Q: What does HSE06+D3(BJ) give for MoS₃TaTe [P3m1] (+2% (0001) biaxial strain)?
A: The net magnetic moment μ is 0.14 μB/atom.